With HSE06 (partly with r2SCAN force constants) + T-matrix and Boltzmann transport, we obtain for Co on In's site in zinc-blende InP [F-43m] (charge -1, 3 unpaired electrons, no free-carrier scattering, 1e20 defects/cm³) (remark: the same calculation in r2SCAN missed its lab check on dopants that give free carriers; the defect's scattering is probably a little low; leaves out scattering by the defect's spin or reorientation) a lattice thermal conductivity at 300 K with a boundary scattering length of 20 nm of 4.12 W/m·K, a lattice thermal conductivity at 300 K with a boundary scattering length of 100 nm of 10.0 W/m·K and a lattice thermal conductivity at 300 K with a boundary scattering length of 1000 nm of 23.5 W/m·K.
With transition-state theory on ωB97M-V//r2SCAN+rVV10, we obtain for the reaction O-H* + Si(nPr)Cl3 → O-SiCl3* + C3H8 (first ligand exchange) on hydroxylated (101) surface of α-cristobalite SiO2, 4.9 OH nm⁻², all single silanols (A = 1.63 nm² per surface cell) (remark: r2SCAN+rVV10 missed its lab check on barriers) a log₁₀ of the rate of crossing the barrier from the gas, per free site, in s⁻¹, at p = 1 Torr and T = 100 °C of -20.4, a log₁₀ of the rate of crossing the barrier from the gas, per free site, in s⁻¹, at p = 1 Torr and T = 200 °C of -16.4, a log₁₀ of the rate of crossing the barrier from the gas, per free site, in s⁻¹, at p = 1 Torr and T = 300 °C of -13.7, a log₁₀ of the rate of crossing the barrier from the gas, per free site, in s⁻¹, at p = 1 Torr and T = 400 °C of -11.8, a log k (base 10, s⁻¹) referenced to the adsorbed state, T = 100 °C of -15.4 and a log k (base 10, s⁻¹) referenced to the adsorbed state, T = 200 °C of -9.7.
With rev-vdW-DF2, we obtain for an ordered monolayer of the sulfonic acid C18H38O3S (R-SO3H → RSO3* + H*, R = octadecyl, H* on a surface anion) on bare α-Al2O3(0001) slab (grafting density 5.11 molecules/nm², 1 per simulation cell) a number of gauche defects in the tails of 0 per cell, an average number of bonds anchoring the adsorbate to the surface of 2 per molecule and a bond length ⟨r(O_mol–Al_surf)⟩ of 2.00 angstrom.
Calculations on the reaction H2(g) + Cl* → H* + HCl(g) (exchange with a surface group; the two bonds swap partners) at a surface Si atom at a step's edge on otherwise hydrogen-terminated 4H-SiC(000-1) surface with steps one bilayer high (adjacent Si-H group, surface supercell of 2.62 nm²) with transition-state theory on RPBE//r2SCAN+rVV10 (remark: not checked against measurements) yield a log₁₀ of the rate of crossing the barrier from the gas, per free site, in s⁻¹, at p = 1 Torr and T = 1100 °C of -4.1, a log₁₀ of the rate of crossing the barrier from the gas, per free site, in s⁻¹, at p = 1 Torr and T = 1350 °C of -2.6 and a log₁₀ of the rate of crossing the barrier from the gas, per free site, in s⁻¹, at p = 1 Torr and T = 1600 °C of -1.5.
Calculations on an unsupported 6-cation-layer Hf0.5Zr0.5O2 (110) slab cleaved from the tetragonal P42/nmc phase (orientation given in the axes of a 3.6 × 3.6 × 5.2 Å cell, Hf planes alternating with Zr planes, 4 H2O per surface, in-plane cell area 26 Å²) with HSE06 on r2SCAN+rVV10 geometries (remark: this method missed its lab check; some molecules are loosely bound and turn easily; sensitive to the arrangement of H; the k-mesh can miss a band edge) yield an ionization energy from the bulk VBM averaged over both surfaces of 7.44 eV.
With RPBE ΔSCF on r2SCAN+rVV10 geometries, we obtain for an F atom (in C4F6; bonded to C, and to Ta of the surface; one of 2 alike) of reacted octafluorocyclobutane (split into C4F6 (on Ta) and 2 × F (on Ta)) on bare cubic TaN(100), distorted (coverage 0.65 per nm²) (remark: its lab check passed, but had no case like this; the thin slab distorts; the surface is metastable, as it has a lower form; the slab is probably too thin, so it may be 0.4 eV off; other products may be lower) a BE(F 1s) relative to the Fermi edge with single-line experimental calibration of 688.21 eV.
With r2SCAN+rVV10 on rescaled PBEsol geometries, we obtain for cubic Al (354) [No. 225] (unreconstructed (111) vicinal) (remark: not checked against measurements) a γ_surf of 1.22 J/m2. As measured, Al (Fm-3m) has a mean surface energy of 0.98 J/m² (solid-vapor surface).
With r2SCAN + Boltzmann transport with a constant mean free path, we obtain for Th3P4-type La3Se4 (DFT-r2SCAN optimised crystal structure) (remark: not checked against measurements; without dispersion, so weakly bound layers or chains may lie too far apart) a relative resistivity change in a transverse magnetic field (orbital effect, averaged over three axes, B times mean free path of 100 T nm) of 0.71 %, a relative resistivity change in a transverse magnetic field (orbital effect, averaged over three axes, B times mean free path of 1000 T nm) of 21 %, a longitudinal orbital MR (three-axis average, field × mean free path = 100 T nm) of 0.45 % and a longitudinal orbital MR (three-axis average, field × mean free path = 1000 T nm) of 11 %.
With r2SCAN, we obtain for an O atom (neighbours Ga at 1.86 Å (which has 5 O), In at 2.14 Å (5 O), In at 2.17 Å (4 O); 3.58 Å from the defect) at an O vacancy holding one H (charge 0; as H on metal; the missing O was bonded to 1 In, 1 Ga and 1 Zn; nearest metals Ga at 1.8 Å, In at 2.0 Å, Zn at 2.5 Å, Zn at 2.8 Å and Ga at 3.6 Å) in glassy InGaZnO4 (remark: a learned potential made the glass; it may ionize in a larger cell; this form is never the stable one in HSE06) a l = 0 component of the spin population in the atom's PAW augmentation sphere of 0.008 electrons and a p component of the local spin magnetization in the PAW sphere of 0.056 electrons.
Calculations on an Al atom occupying a Si lattice site next to a missing N atom in β-Si3N4 (charge +1, spin 1/2, on the N site with 3 Si at a mean 1.73 Å, about Cs symmetry, nucleus: N with 3 Si at 1.69 to 1.76 Å, 1.69 Å from the atom with the most spin) with DD-PBE0 on HSE06 geometries (remark: this charge is never the stable one) yield an a_iso(¹⁴N) of 17.4 MHz, a ¹⁴N anisotropic hyperfine constant b (A∥ = a + 2b) of 3.20 MHz, a quadrupolar coupling constant C_Q for nitrogen-14 of -2.03 MHz and a ∫(ρ↑ − ρ↓) dV over the atom's Voronoi cell of 0.063 electrons.
With PBEsol, we obtain for Ti5Si3 as a non-crystalline solid (quenched from the melt) (remark: a learned potential made the glass) a mass per unit volume of 4.37 g/cc and a volume change from the P63/mcm crystal with as many atoms (uncertain by 0.5 points or more) of 2.1 %.
Calculations on the etch step PF3(g) → F (on 3 Sr and 1 Ti) + PF2 (on 1 O and 2 Sr) (PF3 breaking its P-F bond) on clean SrO-terminated (001) surface of tetragonal SrTiO3 (surface area of 1.21 nm² per cell) with rev-vdW-DF2//r2SCAN+rVV10 (remark: not checked against measurements; the path starts from an adduct; the saddle covers only a later part of the step; the saddle covers only part of the step; the saddle may be that of another motion) yield a backward reaction barrier of 0.26 eV.
With r2SCAN+rVV10 on r2SCAN geometries, we obtain for an interstitial Sc atom in amorphous hydrogenated silicon carbonitride, a-SiCN:H, containing 39 at.% H (charge +3, Fermi level at the gap centre, ⟨lowest-energy site⟩ averaged over the simulation cells) (remark: not checked against measurements; the glass is a bond-switching model; the glass settled further in some cells) a dissolution energy relative to bulk Sc of 2.85 eV and a dissolution energy with respect to a free Sc atom of -1.35 eV.
With r2SCAN on r2SCAN+rVV10 geometries, we obtain for a Cl atom (bonded to Si of the surface) of reacted ClF3 (split into Cl (on Si) and 3 × F (on Si)) on H/Si(100)-(2×1) (1 ML, one H per dimer atom) (0.85 nm⁻² coverage) (remark: other products may be lower) a net Bader charge of the chlorine atom in the ground state of -0.74 e, a final-state Bader charge of Cl, including the core-hole charge of 0.00 e and an adsorbate's uptake of Bader electrons in response to core ionisation (overstates the charge transfer) of 0.27.
With LC-ωPBE, we obtain for a Si dangling bond (backed by two Si and one Ge, a model of the Pb1 centre) near the interface of SiO2 on Si0.75Ge0.25(001) strained to Si (1.0 Å into the Si0.75Ge0.25 from interface 1, total charge 0, reaction: Si• + H2O → Si-OH + H) (remark: one path at one site in one model; the released atom ends up bonded, not free; not checked against measurements) an activation energy of the forward reaction of 2.03 eV, an activation energy for the reverse reaction, E_a,r of 2.07 eV and a ΔE = E_final − E_initial of -0.04 eV.
With r2SCAN, we obtain for near-interfacial V_O defect with one N atom added, a-SiO2 on a-InGaZnO4, model #2 (depth in a-InGaZnO4 = 6.6 Å, relative to interface 1) (remark: one site in one model; the glass itself may hold the carrier; includes a wider rearrangement of the stack; an unsure charge correction; the same calculation in HSE06 missed its lab check) an E_t − E_v (+4/-1), a-InGaZnO4 of 0.75 eV.
With r2SCAN+SOC, we obtain for orthorhombic RhSn2 [No. 64] (r2SCAN-relaxed structure, b < c < a) an average carrier speed at the Fermi level of 6.42 ×10⁵ m/s.
Calculations on the reaction of H2O with SiH3(GeH3) in water to give SiH2(OH)(GeH3) and H2 (un-ionized molecules at 1 M in pure water, without explicit solvation) with ωB97M-V/SMD//B3LYP-D4 (remark: checked against only a few measurements) yield a free energy of reaction ΔG_r (T = 25 °C) of -49.7 kJ mol⁻¹ and a change in electronic energy on reaction of -37.5 kJ mol⁻¹.
With r2SCAN+rVV10//rev-vdW-DF2, we obtain for adsorbed CH3C(C)CHC(C)CH3 on Ru(0001) with preadsorbed O at 3.9 atoms/nm² (in-plane cell area 1.02 nm²) (remark: the same calculation in rev-vdW-DF2 missed its lab check on clean surfaces) an energy of formation from CH4(g) and H2(g) of 6.11 eV and a shift in adsorption energy vs. the clean surface (positive if weaker) of 0.87 eV.
Calculations on the reaction Mo(CH2CHCH2)Cp(CO)2* → Mo(CH2CCH2)Cp(CO)2* + H* on Mo(321) with r2SCAN+rVV10//rev-vdW-DF2 (remark: the same calculation in rev-vdW-DF2 missed its lab check; the barrier may be too low, as DFT didn't follow the whole path; the barrier may be far too high, as the path may not begin at the reactant's lowest pose) yield a forward activation barrier from the adsorbed reactant of 0.80 eV and a transition-state level on the energy profile, with the gas-phase reactant as zero of -5.55 eV.
Calculations on Al-doped polar orthorhombic HfO2 (Pca2₁) with Al on 6.25% of cation sites and charge-compensating vacancies on 1.56% of O sites (film orientation (001), biaxial strain -3%, one Hf30Al2O63 SQS, switching path: uniform, polar ↔ spacer layer swap) with PBEsol (remark: the same calculation in r2SCAN+rVV10 missed its lab check; real films switch at far lower fields) yield an intrinsic switching field from the maximum slope of the energy path, forward of 12.9 MV/cm and an ideal coercive field from the steepest point of the switching energy profile, backward of 10.0 MV/cm.
With scalar-relativistic r2SCAN, we obtain for an isolated Ti⁰–Sn⁰ atom pair (lowest-energy electronic state found) an excitation energy from the lowest to the next electron configuration found at 2 Å of 0.03 eV, an excitation energy from the lowest to the next electron configuration found at 2.2 Å of 0.20 eV and an excitation energy from the lowest to the next electron configuration found at 2.4 Å of 0.16 eV.
Calculations on Sc-doped polar orthorhombic HfO2 (Pca2₁) with Sc on 12.5% of cation sites and charge-compensating vacancies on 3.12% of O sites ((111) film, equibiaxial strain -2%, one SQS realization, cell contents Hf28Sc4O62) with PBEsol (remark: not checked against measurements) yield an a of 5.153 angstrom, a b of 5.000 angstrom and a lattice parameter c of 5.039 angstrom.
With r2SCAN + dilute-defect thermodynamics, we obtain for a native Ru interstitial in tetragonal Ru2Al3 [No. 139] (most favourable hollow-site position identified, excluding dumbbell configurations) (remark: not checked against measurements; uses lower magnetic states in which it wasn't relaxed) an effective formation energy at 300 °C in the stoichiometric crystal of 6.39 eV, an effective formation energy at 300 °C with 0.2 at.% excess Al of 7.50 eV and an effective formation energy at 300 °C with 0.2 at.% excess Ru of 5.28 eV.
With ωB97M(2)//PBE0-D3(BJ), we obtain for the gas-phase reaction TiF4(C2H4) → TiF4 + C2H4 (remark: not checked against measurements; a ligand is only loosely held) a ΔH_diss(298 K) of the bond of 13.3 kJ mol⁻¹.
With rev-vdW-DF2, we obtain for the reaction Ni(acac)2* → Ni(CH3C(O)CC(CH3)O)(acac)* + H* on Al/Ni-terminated NiAl(110) precovered with 21.9 Ni per nm² (1.64 nm² cell, acac: acetylacetonate) (remark: this method missed its lab check on clean surfaces' barriers; the program warned about an electronic state; the surface itself rearranges) a forward activation barrier from the adsorbed reactant of 1.30 eV.
Calculations on an isolated Br⁰–Rh⁰ atom pair (energies in the center-of-mass system, collision at zero impact parameter, lowest state found) with scalar-relativistic Hartree-Fock (remark: not checked against measurements) yield a closest-approach distance at 1 eV of 1.940 angstrom, a closest-approach distance at 3 eV of 1.835 angstrom, a closest-approach distance at 10 eV of 1.631 angstrom, a closest-approach distance at 30 eV of 1.396 angstrom, a closest-approach distance at 100 eV of 1.130 angstrom and a closest-approach distance at 300 eV of 0.896 angstrom.
Calculations on defective SrTiO3 in the perovskite structure with 1 Sr vacancy and 1 Ti-site W per 8 f.u. (lowest arrangement found, stress-free, space group R3) with r2SCAN+rVV10 (remark: not checked against measurements) yield an average length of the bonds to strontium of 2.723 angstrom, a shortest Sr–ligand distance of 2.581 angstrom, an effective coordination number of Sr of 11.4, a maximum Sr displacement from the ideal position of 0.14 angstrom, an average length of the bonds to titanium of 1.945 angstrom and a shortest Ti–ligand distance of 1.859 angstrom.
Calculations on Zn+Ti co-substituted rocksalt AlN (cation-site fractions: 4.17% Zn, 4.17% Ti) (fully relaxed Al44Zn2Ti2N48 supercell, one special quasi-random structure) with r2SCAN+rVV10 yield an effective coordination number of Al of 6.0, an average bond distance of Al to its bonded neighbors of 2.022 angstrom, an effective coordination number of Ti of 5.9, an average bond distance of Ti to its bonded neighbors of 2.045 angstrom, an effective coordination number of Zn of 6.0 and an average bond distance of Zn to its bonded neighbors of 2.123 angstrom.
With ωB97M-V//ωB97X-D3(BJ), we obtain for gaseous c-C6H12 (name: cyclohexane) a vertical ionization potential of 10.52 eV and an adiabatic ionization energy (AIE) of 9.71 eV.
With HSE06 ΔSCF on r2SCAN geometries, we obtain for a Si atom occupying an In lattice site next to a native O interstitial in bixbyite In2O3 [No. 206] (charge +1, on the In site with 6 O at 2.13 to 2.23 Å, atom: In with 6 O at 2.11 to 2.51 Å, 3.2 Å from the defect) (remark: such values missed their lab check, which had only other elements) an indium 3d core-electron binding energy minus its value at the same site in the defect-free lattice of 0.48 eV and an In 3d core-level binding energy shift relative to the average over In sites in the perfect crystal of 0.50 eV.
Calculations on a free-standing (111) film of 5 cation layers cut from polar orthorhombic (Pca21) ZrO2 (polar axis c, with 1 H2O taken up on each face and 1 × (H⁺ taken off on the positive face and H⁺ added on the negative face) per 46 Å² cell) with r2SCAN+rVV10 (remark: not checked against measurements) yield an average M–OH distance for OH bridging 2 metal centers on the P+ side of 2.27 angstrom and an average Bader charge of OH coordinated to 2 cations on the positively polarized surface of -0.70 e.